Relaxed structures from a DFT study of a vacancy of O at the 180° domain wall on (010) in polar orthorhombic (Pca21) HfO2

They can include metastable forms and reference structures, such as a clean host or a free molecule. Learned potentials proposed many of the starting structures, and made any amorphous part.

The defect with the wall at one place (Hf72O143), relaxed in r2SCAN+rVV10:
215
Lattice="5.1112 5.1266 0 -5.1112 5.1266 0 -0.0006 -0.0001 44.4468" pbc="T T T"
Hf 0.067 2.486 1.178
Hf -2.489 5.21 1.178
Hf 2.622 5.21 1.178
Hf 0.067 7.613 1.178
O 1.829 1.857 2.168
O -0.726 5.837 2.168
O 4.386 5.837 2.167
O 1.829 6.984 2.168
O -0.843 3.309 2.768
O -3.398 4.385 2.767
O 1.713 4.385 2.768
O -0.843 8.435 2.768
Hf -2.588 2.718 3.81
Hf 2.523 2.718 3.81
Hf -0.033 4.975 3.809
Hf -0.033 10.102 3.809
O -1.295 1.363 4.747
O -3.85 6.329 4.747
O 1.261 6.329 4.747
O -1.295 6.49 4.747
O 1.263 3.777 5.158
O -1.292 3.915 5.158
O 3.819 3.915 5.158
O 1.263 8.904 5.158
Hf -0.017 2.401 6.096
Hf -2.573 5.29 6.096
Hf 2.538 5.29 6.096
Hf -0.017 7.527 6.096
O 1.838 1.895 7.056
O -0.718 5.796 7.056
O 4.394 5.796 7.056
O 1.838 7.022 7.056
O -0.718 3.232 7.782
O -3.273 4.458 7.782
O 1.838 4.458 7.782
O -0.718 8.358 7.782
Hf -2.573 2.726 8.742
Hf 2.538 2.726 8.742
Hf -0.018 4.963 8.742
Hf -0.018 10.09 8.742
O -1.293 1.35 9.681
O -3.848 6.339 9.681
O 1.263 6.339 9.681
O -1.293 6.476 9.681
O 1.26 3.764 10.091
O -1.295 3.925 10.091
O 3.816 3.925 10.091
O 1.26 8.89 10.091
Hf -0.033 2.409 11.028
Hf -2.589 5.279 11.029
Hf 2.522 5.279 11.029
Hf -0.033 7.536 11.028
O 1.711 1.818 12.071
O -0.844 5.869 12.071
O 4.267 5.869 12.071
O 1.711 6.944 12.071
O -0.728 3.27 12.67
O -3.283 4.417 12.67
O 1.828 4.417 12.67
O -0.728 8.396 12.67
Hf -2.49 2.642 13.66
Hf 2.621 2.642 13.659
Hf 0.065 5.043 13.66
Hf 0.065 10.17 13.659
O -1.284 1.396 14.847
O 1.272 3.618 14.847
O -1.284 4.065 14.848
O 3.828 4.065 14.848
O -3.84 6.287 14.849
O 1.271 6.287 14.849
O -1.284 6.523 14.847
O 1.272 8.745 14.847
Hf -0.077 2.64 16.035
Hf -2.634 5.041 16.035
Hf 2.477 5.041 16.035
Hf -0.077 7.767 16.035
O -1.842 3.265 17.024
O -4.397 4.414 17.024
O 0.713 4.415 17.023
O -1.843 8.391 17.023
O 0.83 1.815 17.625
O -1.726 5.864 17.626
O 3.386 5.864 17.625
O 0.829 6.942 17.625
Hf 0.021 0.148 18.667
Hf 0.021 5.275 18.666
Hf -2.533 7.53 18.667
Hf 2.577 7.53 18.666
O 1.283 3.76 19.601
O -1.273 3.918 19.603
O 3.839 3.918 19.601
O 1.284 8.885 19.603
O -1.275 1.343 20.015
O -3.831 6.336 20.015
O 1.281 6.335 20.015
O -1.275 6.467 20.018
Hf 0.005 2.723 20.95
Hf -2.552 4.955 20.952
Hf 2.561 4.956 20.951
Hf 0.005 7.846 20.954
O -1.858 3.221 21.91
O -4.421 4.459 21.902
O 0.696 4.457 21.905
O -1.865 8.343 21.9
O 0.705 1.893 22.641
O -1.862 5.779 22.648
O 3.26 5.786 22.641
O 0.702 7.019 22.646
Hf 0.014 0.169 23.596
Hf 0.009 5.279 23.601
Hf -2.545 7.519 23.596
Hf 2.572 7.516 23.605
O 1.284 3.775 24.52
O -1.26 3.892 24.529
O 3.847 3.896 24.496
O 1.293 8.915 24.508
O -1.269 1.325 24.96
O 1.283 6.338 24.958
O -3.831 6.362 24.972
O -1.267 6.462 24.952
Hf 0.015 2.699 25.909
Hf 2.566 4.94 25.854
Hf -2.547 4.969 25.876
Hf 0.015 7.857 25.855
O -1.876 3.217 26.804
O -4.437 4.501 26.8
O -1.859 8.334 26.792
O 0.709 4.399 26.85
O 0.701 7.026 27.547
O -1.843 5.784 27.565
O 3.226 5.763 27.563
Hf 0.001 0.192 28.483
Hf 0.028 5.308 28.519
Hf -2.529 7.525 28.497
Hf 2.596 7.519 28.51
O 1.299 3.789 29.413
O -1.258 3.915 29.419
O 3.854 3.91 29.41
O 1.302 8.919 29.402
O -3.822 6.362 29.777
O -1.261 1.335 29.876
O 1.3 6.359 29.864
O -1.259 6.47 29.87
Hf 0.015 2.744 30.756
Hf -2.546 4.968 30.76
Hf 2.578 4.956 30.773
Hf 0.026 7.874 30.761
O -1.859 3.234 31.714
O -4.415 4.487 31.706
O 0.699 4.474 31.717
O -1.848 8.356 31.721
O 0.713 1.904 32.442
O -1.861 5.789 32.467
O 3.251 5.792 32.471
O 0.695 7.045 32.467
Hf 0.017 0.18 33.414
Hf 0.016 5.307 33.412
Hf -2.536 7.525 33.414
Hf 2.572 7.529 33.414
O 1.294 3.796 34.325
O -1.261 3.909 34.328
O 3.851 3.909 34.329
O 1.293 8.927 34.326
O -1.26 1.348 34.771
O -3.819 6.361 34.768
O 1.294 6.361 34.773
O -1.262 6.473 34.774
Hf 0.018 2.743 35.686
Hf -2.538 4.966 35.685
Hf 2.574 4.965 35.684
Hf 0.018 7.868 35.685
O -1.85 3.235 36.642
O -4.404 4.472 36.642
O 0.707 4.472 36.642
O -1.849 8.361 36.642
O 0.698 1.909 37.381
O -1.858 5.796 37.381
O 3.253 5.796 37.38
O 0.696 7.037 37.382
Hf 0.008 0.172 38.333
Hf 0.008 5.299 38.333
Hf -2.548 7.532 38.333
Hf 2.563 7.532 38.333
O 1.283 3.785 39.269
O -1.272 3.919 39.269
O 3.839 3.919 39.269
O 1.283 8.912 39.269
O -1.27 1.368 39.683
O -3.825 6.336 39.683
O 1.286 6.336 39.683
O -1.27 6.494 39.684
Hf 0.024 2.724 40.618
Hf -2.531 4.979 40.618
Hf 2.58 4.979 40.618
Hf 0.024 7.851 40.618
O -1.723 3.313 41.66
O -4.277 4.39 41.66
O 0.834 4.39 41.66
O -1.722 8.439 41.66
O 0.715 1.863 42.262
O -1.84 5.84 42.261
O 3.271 5.84 42.261
O 0.715 6.989 42.261
Hf -0.077 0.086 43.249
Hf 2.48 2.487 43.249
Hf -0.077 5.213 43.249
Hf 2.48 7.614 43.249
O -1.283 1.509 44.438
O 1.274 3.731 44.438
O -1.281 3.967 44.437
O 3.829 3.967 44.437
O -3.838 6.189 44.437
O 1.273 6.189 44.437
O -1.283 6.636 44.438
O 1.274 8.858 44.439

The defect with the wall at one place (Hf72O143), relaxed in r2SCAN+rVV10:
215
Lattice="5.1112 5.1266 0 -5.1112 5.1266 0 -0.0006 -0.0001 44.4468" pbc="T T T"
O -1.321 1.51 0.011
O 1.233 3.733 0.011
O -1.322 3.969 0.012
O 3.789 3.969 0.012
O -3.877 6.191 0.012
O 1.234 6.191 0.012
O -1.321 6.637 0.011
O 1.233 8.859 0.011
Hf 0.027 2.489 1.2
Hf -2.528 5.215 1.2
Hf 2.583 5.215 1.2
Hf 0.027 7.616 1.2
O 1.791 1.864 2.188
O -0.765 5.842 2.189
O 4.347 5.841 2.188
O 1.793 6.992 2.187
O -0.882 3.315 2.788
O -3.438 4.392 2.789
O 1.673 4.392 2.789
O -0.882 8.442 2.789
Hf -2.629 2.726 3.831
Hf 2.482 2.727 3.83
Hf -0.073 4.981 3.832
Hf -0.073 10.108 3.832
O -1.335 1.369 4.764
O -3.889 6.339 4.769
O 1.22 6.338 4.765
O -1.337 6.497 4.766
O 1.223 3.785 5.182
O -1.335 3.92 5.178
O 3.778 3.92 5.178
O 1.223 8.915 5.181
Hf -0.059 2.404 6.116
Hf -2.612 5.301 6.116
Hf 2.5 5.301 6.117
Hf -0.057 7.535 6.116
O 1.793 1.9 7.09
O -0.746 5.797 7.061
O 4.368 5.793 7.065
O 1.81 7.04 7.066
O -0.766 3.236 7.799
O -3.309 4.481 7.815
O 1.799 4.468 7.804
O -0.754 8.366 7.807
Hf -2.631 2.746 8.766
Hf 2.491 2.743 8.772
Hf -0.071 4.956 8.754
Hf -0.059 10.096 8.768
O 1.208 6.357 9.665
O -1.342 6.463 9.652
O 3.767 6.472 9.658
O 1.219 1.234 9.75
O 1.208 3.787 10.113
O -1.347 3.911 10.116
O 3.766 3.916 10.107
O 1.205 8.918 10.125
Hf -0.074 2.398 11.032
Hf -2.604 5.317 11.046
Hf 2.48 5.308 11.009
Hf -0.089 7.519 11.017
O -0.72 5.763 11.965
O 4.352 5.782 11.961
O 1.807 7.026 11.981
O -0.746 3.207 12.736
O 1.798 4.398 12.677
O -3.277 4.501 12.729
O -0.728 8.343 12.723
Hf 2.492 2.699 13.618
Hf -2.62 2.731 13.673
Hf -0.06 4.94 13.674
Hf -0.058 10.095 13.653
O 1.226 1.236 14.554
O 1.223 6.337 14.569
O -1.336 6.451 14.567
O 3.773 6.461 14.574
O 1.222 3.776 15.008
O -1.34 3.894 15.033
O 3.766 3.89 14.999
O 1.213 8.916 15.02
Hf -0.058 2.391 15.931
Hf -2.618 5.296 15.931
Hf 2.498 5.28 15.926
Hf -0.065 7.514 15.923
O 1.812 1.898 16.88
O -0.744 5.78 16.879
O 4.378 5.773 16.872
O 1.814 7.024 16.875
O -0.738 3.211 17.632
O -3.294 4.463 17.629
O 1.812 4.461 17.627
O -0.746 8.342 17.622
Hf -2.618 2.725 18.575
Hf 2.493 2.728 18.58
Hf -0.063 4.95 18.579
Hf -0.061 10.075 18.577
O 1.216 1.22 19.492
O 1.216 6.346 19.491
O -1.339 6.458 19.491
O 3.772 6.456 19.489
O 1.216 3.783 19.937
O -1.34 3.895 19.936
O 3.772 3.895 19.934
O 1.216 8.908 19.934
Hf -0.064 2.388 20.849
Hf -2.619 5.29 20.849
Hf 2.492 5.29 20.849
Hf -0.063 7.514 20.85
O 1.803 1.894 21.806
O -0.753 5.784 21.806
O 4.359 5.784 21.805
O 1.804 7.021 21.805
O -0.744 3.219 22.545
O -3.301 4.459 22.544
O 1.811 4.46 22.545
O -0.745 8.346 22.544
Hf -2.61 2.723 23.498
Hf 2.501 2.723 23.497
Hf -0.055 4.956 23.498
Hf -0.055 10.083 23.498
O -1.331 1.343 24.433
O -3.887 6.337 24.433
O 1.225 6.337 24.433
O -1.331 6.47 24.433
O 1.222 3.761 24.847
O -1.334 3.919 24.847
O 3.777 3.919 24.847
O 1.222 8.888 24.847
Hf -0.071 2.405 25.783
Hf -2.627 5.276 25.782
Hf 2.484 5.276 25.783
Hf -0.072 7.532 25.783
O 1.676 1.817 26.823
O -0.879 5.865 26.823
O 4.232 5.865 26.823
O 1.676 6.944 26.823
O -0.763 3.266 27.426
O -3.319 4.416 27.425
O 1.792 4.416 27.426
O -0.763 8.392 27.426
Hf -2.529 2.642 28.414
Hf 2.582 2.642 28.414
Hf 0.027 5.043 28.414
Hf 0.028 10.169 28.414
O -1.322 1.398 29.602
O 1.233 3.62 29.603
O -1.323 4.066 29.601
O 3.788 4.066 29.601
O -3.877 6.289 29.601
O 1.234 6.289 29.601
O -1.322 6.524 29.602
O 1.233 8.747 29.602
Hf -0.116 2.643 30.79
Hf -2.671 5.045 30.79
Hf 2.44 5.045 30.79
Hf -0.117 7.77 30.79
O -1.878 3.271 31.779
O 3.233 3.271 31.779
O 0.677 4.418 31.779
O 0.677 9.545 31.779
O 0.794 1.819 32.378
O -1.762 5.871 32.378
O 3.349 5.871 32.378
O 0.794 6.946 32.378
Hf -0.017 0.154 33.421
Hf -0.017 5.28 33.421
Hf -2.572 7.537 33.421
Hf 2.539 7.537 33.421
O 1.245 3.765 34.358
O -1.311 3.926 34.358
O 3.8 3.926 34.358
O 1.245 8.892 34.358
O -1.313 1.351 34.769
O -3.869 6.34 34.769
O 1.242 6.34 34.769
O -1.313 6.478 34.769
Hf -0.033 2.728 35.708
Hf -2.588 4.965 35.708
Hf 2.523 4.965 35.708
Hf -0.032 7.854 35.708
O -1.888 3.233 36.667
O 3.223 3.233 36.667
O -4.444 4.46 36.667
O 0.667 4.46 36.667
O 0.668 1.897 37.393
O -1.888 5.797 37.393
O 3.223 5.797 37.393
O 0.668 7.024 37.393
Hf -0.033 0.166 38.353
Hf -0.033 5.292 38.353
Hf -2.588 7.529 38.353
Hf 2.523 7.529 38.354
O 1.242 3.779 39.291
O -1.314 3.917 39.291
O 3.797 3.917 39.291
O 1.242 8.905 39.291
O -1.311 1.365 39.702
O -3.867 6.331 39.702
O 1.244 6.331 39.702
O -1.311 6.492 39.702
Hf -0.018 2.72 40.64
Hf -2.573 4.977 40.64
Hf 2.538 4.977 40.64
Hf -0.017 7.846 40.64
O -1.763 3.31 41.681
O -4.319 4.387 41.681
O 0.792 4.387 41.681
O -1.762 8.437 41.682
O 0.677 1.859 42.281
O -1.879 5.838 42.282
O 3.232 5.839 42.281
O 0.677 6.986 42.281
Hf 2.439 2.487 43.272
Hf -0.116 5.212 43.271
Hf 4.996 5.212 43.271
Hf 2.439 7.614 43.271

The defect with the wall at one place (Hf72O143), relaxed in r2SCAN+rVV10:
215
Lattice="5.1112 5.1266 0 -5.1112 5.1266 0 -0.0006 -0.0001 44.4468" pbc="T T T"
Hf 0.067 2.482 1.182
Hf -2.489 5.207 1.182
Hf 2.622 5.207 1.182
Hf 0.068 7.609 1.182
O 1.829 1.854 2.171
O -0.726 5.833 2.171
O 4.386 5.833 2.171
O 1.829 6.98 2.172
O -0.843 3.306 2.77
O -3.399 4.38 2.77
O 1.713 4.381 2.77
O -0.844 8.433 2.77
Hf -2.588 2.714 3.813
Hf 2.523 2.715 3.813
Hf -0.032 4.971 3.812
Hf -0.032 10.098 3.812
O -1.294 1.36 4.75
O -3.849 6.325 4.75
O 1.262 6.325 4.75
O -1.294 6.486 4.751
O 1.264 3.773 5.161
O -1.291 3.911 5.161
O 3.82 3.911 5.161
O 1.264 8.9 5.161
Hf -0.017 2.397 6.099
Hf -2.572 5.287 6.099
Hf 2.539 5.287 6.099
Hf -0.017 7.524 6.099
O 1.838 1.892 7.059
O -0.717 5.792 7.059
O 4.394 5.792 7.059
O 1.839 7.018 7.059
O -0.717 3.228 7.785
O -3.272 4.455 7.786
O 1.839 4.455 7.785
O -0.717 8.355 7.785
Hf -2.572 2.723 8.745
Hf 2.539 2.723 8.745
Hf -0.017 4.959 8.745
Hf -0.017 10.086 8.745
O -1.292 1.346 9.684
O -3.848 6.335 9.684
O 1.264 6.335 9.684
O -1.292 6.472 9.684
O 1.262 3.76 10.094
O -1.294 3.921 10.094
O 3.817 3.921 10.094
O 1.261 8.886 10.094
Hf -0.032 2.405 11.032
Hf -2.588 5.275 11.032
Hf 2.523 5.275 11.032
Hf -0.032 7.532 11.031
O 1.713 1.815 12.075
O -0.843 5.865 12.074
O 4.269 5.865 12.075
O 1.712 6.941 12.074
O -0.727 3.266 12.674
O -3.281 4.413 12.674
O 1.829 4.414 12.674
O -0.726 8.392 12.673
Hf -2.489 2.638 13.662
Hf 2.623 2.638 13.664
Hf 0.065 5.039 13.664
Hf 0.066 10.165 13.663
O -1.284 1.393 14.851
O 1.272 3.615 14.85
O -1.282 4.06 14.853
O 3.829 4.061 14.851
O -3.84 6.283 14.852
O 1.272 6.283 14.853
O -1.283 6.518 14.852
O 1.274 8.74 14.851
Hf -0.077 2.637 16.037
Hf -2.634 5.037 16.039
Hf 2.479 5.038 16.038
Hf -0.074 7.762 16.041
O -1.837 3.264 17.034
O 0.719 4.408 17.03
O -1.844 8.385 17.022
O 0.712 9.538 17.026
O 0.832 1.81 17.627
O -1.731 5.857 17.633
O 3.388 5.863 17.627
O 0.829 6.938 17.633
Hf 0.022 0.15 18.667
Hf 0.016 5.26 18.672
Hf -2.537 7.533 18.666
Hf 2.58 7.529 18.675
O 1.278 3.747 19.616
O -1.267 3.913 19.622
O 3.839 3.917 19.588
O 1.286 8.889 19.601
O -1.278 1.334 20.022
O -3.841 6.346 20.032
O 1.274 6.322 20.019
O -1.276 6.471 20.014
Hf 2.559 4.944 20.939
Hf 0.007 7.848 20.94
Hf 0.01 2.688 20.993
Hf -2.555 4.972 20.96
O -1.871 3.22 21.894
O 0.713 4.389 21.94
O -4.434 4.494 21.887
O -1.854 8.337 21.881
O -1.834 5.788 22.641
O 3.241 5.77 22.637
O 0.714 7.016 22.621
Hf 0.002 0.188 23.565
Hf 0.028 5.304 23.601
Hf -2.532 7.523 23.578
Hf 2.596 7.519 23.593
O 1.298 3.785 24.499
O -1.259 3.915 24.504
O 3.853 3.91 24.494
O 1.301 8.916 24.486
O -3.823 6.359 24.862
O 1.298 6.356 24.946
O -1.263 1.335 24.958
O -1.262 6.47 24.951
Hf 0.014 2.742 25.84
Hf -2.547 4.967 25.843
Hf 0.024 7.871 25.844
Hf 2.577 4.954 25.858
O -1.861 3.232 26.797
O -4.417 4.486 26.789
O 0.698 4.472 26.801
O -1.849 8.354 26.805
O 0.712 1.903 27.527
O -1.861 5.787 27.55
O 3.251 5.791 27.555
O 0.696 7.043 27.55
Hf 0.018 0.179 28.497
Hf 0.017 5.306 28.496
Hf -2.535 7.524 28.498
Hf 2.573 7.528 28.497
O 1.295 3.796 29.407
O -1.26 3.907 29.41
O 3.852 3.907 29.411
O 1.294 8.926 29.407
O -1.259 1.345 29.856
O -3.818 6.362 29.853
O 1.295 6.361 29.857
O -1.261 6.469 29.858
Hf 0.018 2.742 30.767
Hf -2.538 4.963 30.767
Hf 2.573 4.962 30.765
Hf 0.018 7.868 30.767
O -1.86 3.227 31.717
O -4.414 4.477 31.717
O 0.697 4.477 31.717
O -1.86 8.353 31.717
O 0.696 1.913 32.468
O -1.86 5.789 32.468
O 3.251 5.79 32.467
O 0.695 7.04 32.469
Hf 0.017 0.177 33.417
Hf 0.016 5.303 33.417
Hf -2.539 7.525 33.417
Hf 2.572 7.525 33.417
O 1.294 3.795 34.33
O -1.262 3.905 34.33
O 3.85 3.906 34.33
O 1.294 8.922 34.33
O -1.262 1.343 34.775
O -3.817 6.357 34.775
O 1.294 6.357 34.776
O -1.262 6.47 34.776
Hf 0.018 2.738 35.688
Hf -2.538 4.962 35.688
Hf 2.573 4.962 35.688
Hf 0.018 7.865 35.688
O -1.85 3.231 36.645
O -4.405 4.468 36.645
O 0.706 4.468 36.645
O -1.85 8.357 36.645
O 0.697 1.906 37.384
O -1.859 5.792 37.384
O 3.252 5.792 37.384
O 0.696 7.033 37.385
Hf 0.007 0.169 38.337
Hf 0.007 5.296 38.337
Hf -2.548 7.529 38.336
Hf 2.563 7.529 38.336
O 1.283 3.782 39.272
O -1.272 3.915 39.272
O 3.839 3.915 39.273
O 1.283 8.909 39.272
O -1.27 1.364 39.687
O -3.825 6.333 39.687
O 1.286 6.333 39.687
O -1.27 6.491 39.687
Hf 0.024 2.72 40.622
Hf -2.532 4.976 40.621
Hf 2.579 4.976 40.621
Hf 0.024 7.847 40.622
O -1.724 3.309 41.662
O -4.279 4.387 41.663
O 0.832 4.387 41.663
O -1.724 8.435 41.663
O 0.714 1.859 42.265
O -1.84 5.836 42.264
O 3.271 5.836 42.264
O 0.715 6.986 42.265
Hf -0.077 0.083 43.253
Hf -0.077 5.21 43.253
Hf -2.632 7.61 43.253
Hf 2.48 7.61 43.253
O -1.284 1.505 44.442
O 1.273 3.727 44.441
O -1.282 3.964 44.44
O 3.828 3.964 44.44
O -3.839 6.185 44.44
O 1.273 6.186 44.441
O -1.283 6.632 44.442
O 1.273 8.854 44.441

The defect with the wall at one place (Hf72O143), relaxed in r2SCAN+rVV10:
215
Lattice="5.1112 5.1266 0 -5.1112 5.1266 0 -0.0006 -0.0001 44.4468" pbc="T T T"
Hf 0.066 2.482 1.182
Hf -2.49 5.207 1.182
Hf 2.621 5.208 1.182
Hf 0.066 7.608 1.182
O 1.83 1.856 2.171
O -0.725 5.832 2.17
O 4.386 5.832 2.17
O 1.83 6.982 2.171
O -0.843 3.305 2.772
O -3.398 4.383 2.772
O 1.713 4.383 2.772
O -0.843 8.432 2.772
Hf -2.589 2.716 3.814
Hf 2.522 2.716 3.813
Hf -0.034 4.971 3.813
Hf -0.034 10.098 3.813
O -1.295 1.359 4.749
O -3.851 6.328 4.749
O 1.26 6.328 4.749
O -1.295 6.486 4.749
O 1.263 3.777 5.162
O -1.293 3.91 5.162
O 3.818 3.91 5.162
O 1.263 8.903 5.162
Hf -0.017 2.397 6.098
Hf -2.572 5.29 6.098
Hf 2.539 5.29 6.098
Hf -0.017 7.523 6.098
O 1.849 1.899 7.051
O -0.707 5.787 7.051
O 4.404 5.787 7.051
O 1.849 7.026 7.051
O -0.714 3.225 7.79
O -3.27 4.461 7.79
O 1.841 4.461 7.79
O -0.714 8.351 7.79
Hf -2.58 2.73 8.746
Hf 2.53 2.73 8.746
Hf -0.025 4.955 8.746
Hf -0.025 10.082 8.746
O -1.301 1.336 9.661
O -3.856 6.349 9.661
O 1.255 6.349 9.661
O -1.301 6.463 9.661
O 1.255 3.785 10.103
O -1.301 3.9 10.104
O 3.81 3.9 10.103
O 1.255 8.912 10.103
Hf -0.024 2.391 11.018
Hf -2.581 5.293 11.018
Hf 2.531 5.293 11.018
Hf -0.025 7.518 11.018
O 1.842 1.898 11.975
O -0.714 5.787 11.975
O 4.398 5.787 11.975
O 1.841 7.024 11.975
O -0.706 3.222 12.714
O -3.262 4.462 12.713
O 1.85 4.462 12.714
O -0.705 8.349 12.714
Hf -2.572 2.726 13.666
Hf 2.541 2.726 13.667
Hf -0.015 4.959 13.665
Hf -0.016 10.084 13.666
O -1.293 1.344 14.6
O -3.847 6.339 14.602
O 1.264 6.338 14.602
O -1.291 6.472 14.602
O 1.262 3.763 15.017
O -1.294 3.921 15.014
O 3.817 3.921 15.017
O 1.262 8.891 15.017
Hf -0.033 2.405 15.945
Hf -2.586 5.277 15.951
Hf 2.522 5.278 15.953
Hf -0.029 7.531 15.953
O 1.71 1.816 16.994
O -0.837 5.865 16.99
O 4.272 5.865 16.989
O 1.724 6.949 16.991
O -0.725 3.266 17.588
O -3.274 4.422 17.599
O 1.832 4.415 17.598
O -0.724 8.395 17.592
Hf -2.475 2.643 18.587
Hf 2.618 2.646 18.578
Hf 0.059 5.027 18.584
Hf 0.068 10.168 18.576
O -1.28 1.397 19.767
O 1.267 3.603 19.782
O -1.27 4.059 19.782
O 3.828 4.068 19.763
O -3.85 6.286 19.779
O 1.267 6.271 19.765
O -1.285 6.527 19.757
O 1.276 8.739 19.77
Hf 2.478 5.04 20.947
Hf -0.074 7.755 20.939
Hf -0.05 2.592 21.001
Hf -2.633 5.055 20.96
O -4.379 4.441 21.941
O -1.808 8.405 21.937
O -1.808 3.283 21.952
O 0.771 4.314 22.003
O -1.681 5.89 22.518
O 3.451 5.899 22.488
O 0.888 6.899 22.487
Hf -2.56 7.531 23.538
Hf 0.02 0.161 23.559
Hf 0.027 5.28 23.581
Hf 2.596 7.536 23.574
O 1.281 3.751 24.523
O -1.274 3.939 24.514
O 3.832 3.941 24.504
O 1.288 8.877 24.5
O -1.284 1.349 24.924
O -3.833 6.335 24.856
O 1.277 6.335 24.91
O -1.286 6.486 24.91
Hf -0.003 2.73 25.848
Hf -2.558 4.97 25.849
Hf -0.002 7.859 25.843
Hf 2.559 4.957 25.857
O -1.861 3.235 26.805
O -4.418 4.473 26.795
O 0.693 4.463 26.809
O -1.852 8.358 26.812
O 0.72 1.892 27.521
O -1.85 5.794 27.539
O 3.261 5.796 27.543
O 0.705 7.03 27.536
Hf 0.013 0.172 28.495
Hf 0.012 5.301 28.497
Hf -2.541 7.523 28.5
Hf 2.567 7.525 28.497
O 1.288 3.79 29.41
O -1.267 3.906 29.412
O 3.845 3.907 29.414
O 1.287 8.919 29.409
O -1.266 1.342 29.854
O -3.825 6.356 29.852
O 1.288 6.357 29.855
O -1.268 6.468 29.857
Hf 0.011 2.738 30.769
Hf -2.545 4.96 30.769
Hf 2.567 4.96 30.769
Hf 0.011 7.865 30.77
O -1.865 3.225 31.719
O -4.419 4.473 31.719
O 0.692 4.473 31.719
O -1.864 8.351 31.72
O 0.693 1.909 32.468
O -1.864 5.787 32.468
O 3.248 5.788 32.468
O 0.692 7.036 32.469
Hf 0.012 0.174 33.419
Hf 0.012 5.3 33.419
Hf -2.544 7.522 33.419
Hf 2.567 7.522 33.419
O 1.289 3.792 34.332
O -1.267 3.903 34.332
O 3.845 3.904 34.332
O 1.289 8.919 34.332
O -1.266 1.341 34.777
O -3.822 6.355 34.777
O 1.289 6.355 34.777
O -1.266 6.467 34.777
Hf 0.013 2.736 35.69
Hf -2.542 4.96 35.69
Hf 2.569 4.96 35.69
Hf 0.013 7.862 35.69
O -1.854 3.228 36.646
O -4.41 4.466 36.646
O 0.702 4.466 36.646
O -1.854 8.355 36.646
O 0.693 1.904 37.386
O -1.862 5.79 37.386
O 3.249 5.79 37.386
O 0.693 7.031 37.386
Hf 0.004 0.167 38.338
Hf 0.004 5.294 38.338
Hf -2.552 7.527 38.338
Hf 2.56 7.527 38.338
O 1.28 3.78 39.273
O -1.275 3.913 39.273
O 3.836 3.913 39.273
O 1.28 8.907 39.273
O -1.273 1.363 39.688
O -3.828 6.331 39.688
O 1.283 6.331 39.688
O -1.273 6.489 39.688
Hf 0.021 2.719 40.623
Hf -2.535 4.974 40.623
Hf 2.576 4.974 40.623
Hf 0.021 7.846 40.623
O -1.727 3.307 41.664
O -4.282 4.386 41.663
O 0.829 4.386 41.663
O -1.727 8.434 41.663
O 0.712 1.858 42.266
O -1.843 5.834 42.266
O 3.268 5.834 42.266
O 0.712 6.985 42.266
Hf -0.079 0.082 43.254
Hf -0.079 5.209 43.254
Hf -2.634 7.609 43.254
Hf 2.477 7.609 43.254
O -1.285 1.505 44.442
O 1.271 3.728 44.442
O -1.285 3.963 44.441
O 3.827 3.963 44.441
O -3.84 6.185 44.441
O 1.271 6.185 44.441
O -1.285 6.632 44.442
O 1.271 8.854 44.442
